According to r2SCAN, La5 Mn3 N8 in Pmmm, #47 has a ΔHf of -1.22 eV atom⁻¹. According to HSE06, BiFeSiO5 in C2/c has a ΔHf of -1.97 eV atom⁻¹. According to r2SCAN+rVV10, Fe4 S2 Se3 Sn1 in P1, #1 has a ΔHf of -0.44 eV atom⁻¹. According to r2SCAN+rVV10, Al2 As4 W1 in Pmn21, #31 has a ΔHf of -0.29 eV atom⁻¹.